Relaxed structures from a DFT study of these cases:
- the reaction Y(OCH3)* + F* + CH3OH(g) → Y(OCH3)2* + HF(g) at a top Y atom (originally bonded to 3 O and 3 F) on fluorinated bixbyite Y2O3(111), with 3.1 F per nm²
- the reaction Y(OCH3)2* + F* → Y vacancy + YF(OCH3)2(g) at a top Y atom (originally bonded to 3 O and 3 F) on fluorinated bixbyite Y2O3(111), with 3.1 F per nm²
- the reaction Y* + 3 F* → Y vacancy + YF3(g) at a top Y atom (originally bonded to 3 O and 3 F) on fluorinated bixbyite Y2O3(111), with 3.1 F per nm²
- the reaction Y* + 3 F* + 2 CH3OH(g) → Y vacancy + YF(OCH3)2(g) + 2 HF(g) at a top Y atom (originally bonded to 3 O and 3 F) on fluorinated bixbyite Y2O3(111), with 3.1 F per nm²
- the reaction Y(OCH3)* + F* + Si(CH3)3(OCH3)(g) → Y(OCH3)2* + SiF(CH3)3(g) at a top Y atom (originally bonded to 3 O and 3 F) on fluorinated bixbyite Y2O3(111), with 3.1 F per nm²
- the reaction Y* + 3 F* + 2 Si(CH3)3(OCH3)(g) → Y vacancy + YF(OCH3)2(g) + 2 SiF(CH3)3(g) at a top Y atom (originally bonded to 3 O and 3 F) on fluorinated bixbyite Y2O3(111), with 3.1 F per nm²
- a top Y atom (originally bonded to 3 O and 3 F) carrying 1 OCH3 (the surface has 1 F fewer) on fluorinated bixbyite Y2O3(111), with 3.1 F per nm²
- a top Y atom (originally bonded to 3 O and 3 F) carrying 2 OCH3 (the surface has 2 F fewer) on fluorinated bixbyite Y2O3(111), with 3.1 F per nm²

They can include metastable forms and reference structures, such as a clean host or a free molecule. Learned potentials proposed many of the starting structures, and made any amorphous part.

A slab (2 C, 10 F, 6 H, 68 O and 48 Y atoms), relaxed in r2SCAN+rVV10 with the first 43 atoms held:
134
Lattice="14.9658 0 0 -7.4829 12.9608 0 0 0 27.5" pbc="T T F"
F 4.047 0.017 6.001
F 12.923 3.493 6
F 5.474 9.456 6.006
F 0.049 6.609 6.212
F -1.782 9.61 6.212
F 1.732 9.696 6.212
O 3.622 6.319 6.573
O -3.82 6.661 6.574
O 0.197 12.935 6.573
O 10.936 0.109 6.799
O 9.258 3.16 6.781
O 2.113 3.43 6.799
O 5.593 3.358 6.781
O 7.597 6.435 6.781
O 9.4 9.412 6.8
Y -1.973 5.538 7.064
Y 3.67 8.479 7.064
Y -1.698 11.896 7.064
Y 3.773 2.04 7.223
Y 7.346 2.067 7.154
Y 11.31 2.242 7.223
Y 9.499 5.325 7.154
Y 5.602 5.561 7.154
Y 7.366 8.671 7.223
Y 0 8.637 7.348
Y 1.765 5.469 7.401
Y -3.626 8.694 7.401
Y 1.86 11.75 7.401
Y 0.272 2.369 7.498
Y -5.563 11.536 7.499
Y 5.291 12.004 7.497
O 1.866 0.789 7.745
O 13.347 1.215 7.743
O 7.237 10.947 7.746
O 5.519 0.789 8.097
O 11.52 4.381 8.097
O -0.263 4.499 8.07
O 5.409 7.783 8.095
O 3.713 10.479 8.072
O -3.451 10.934 8.072
O -1.658 7.551 8.281
O 1.77 7.746 8.28
O -0.112 10.617 8.281
O 7.582 2.316 9.302
O 5.698 5.232 9.302
O 9.166 5.405 9.302
O 11.035 1.945 9.46
O 3.652 2.426 9.463
O 7.76 8.58 9.46
O 2.039 5.152 9.618
O -4.039 8.616 9.619
O 1.999 12.148 9.618
O 0.249 2.142 9.715
O -5.748 11.67 9.717
O 5.5 12.1 9.713
Y 2.116 0.934 10.097
Y 13.095 1.362 10.09
Y 7.234 10.656 10.095
Y 5.633 1.337 10.189
Y 10.99 4.207 10.188
Y 5.825 7.409 10.187
Y 0.002 4.321 10.294
Y -3.741 10.794 10.299
Y 3.737 10.799 10.294
Y 7.483 4.318 10.351
Y 9.145 1.225 10.464
Y 3.971 4.426 10.466
Y 1.874 7.281 10.511
Y 9.33 7.304 10.46
Y -2.112 7.693 10.512
Y 0.239 10.941 10.51
O -0.236 6.487 10.885
O 1.979 9.509 10.883
O -1.745 9.919 10.885
O 4.028 0.014 10.997
O 12.938 3.476 10.988
O 5.479 9.46 10.986
O 7.207 0.058 11.176
O 11.312 6.209 11.176
O 3.931 6.69 11.177
O 5.79 3.224 11.38
O 9.278 3.399 11.38
O 7.381 6.331 11.38
O 13.18 0.86 12.316
O 1.645 1.11 12.327
O 7.612 10.968 12.321
O 0.271 4.128 12.505
O -4.037 10.655 12.52
O 3.769 11.126 12.507
O 9.549 0.854 12.559
O 3.451 4.267 12.562
O 9.448 7.843 12.554
O 1.631 7.45 12.841
O -1.845 7.822 12.844
O 0.218 10.647 12.841
Y -0.229 6.247 13.116
Y 2.186 9.632 13.114
Y -1.946 10.035 13.114
Y -1.755 3.156 13.197
Y 5.627 9.86 13.194
Y -3.868 12.902 13.204
Y 14.955 0 13.257
Y 3.645 6.41 13.404
Y -3.754 6.595 13.405
Y 0.11 12.914 13.403
Y 11.32 0.143 13.546
Y 1.95 3.079 13.545
Y 9.366 3.059 13.531
Y 5.455 3.321 13.53
Y 7.631 6.574 13.531
Y 9.176 9.716 13.543
O -2.083 5.198 13.823
O 4.019 8.556 13.829
O -1.933 12.166 13.816
O 7.362 2.192 13.898
O 9.389 5.276 13.895
O 5.701 5.493 13.901
O 3.806 1.965 14.064
O 11.366 2.302 14.08
O 7.285 8.682 14.077
F -5.705 11.986 14.414
O -0.05 2.023 14.519
O 5.761 11.904 14.527
F 1.897 5.196 14.572
F -3.957 8.682 14.578
F 2.031 12.016 14.575
C -0.357 2.077 15.91
C 5.851 11.52 15.896
H 13.524 2.093 16.076
H 5.457 10.506 16.054
H 6.89 11.524 16.246
H 0.053 1.209 16.44
H 0.063 2.979 16.373
H 5.277 12.199 16.537

A molecule (2 C, 1 F, 6 H, 2 O and 1 Y atoms), relaxed in r2SCAN+rVV10:
12
pbc="F F F"
Y 0.394 -0.101 -1.172
F 1.108 -0.329 -3.043
O -0.989 -1.399 -0.47
C -1.93 -2.287 0.047
H -2.95 -1.925 -0.128
H -1.843 -3.274 -0.423
H -1.804 -2.416 1.128
O 1.123 1.375 0.002
C 1.618 2.375 0.837
H 0.956 3.249 0.84
H 1.706 2.021 1.871
H 2.61 2.71 0.51
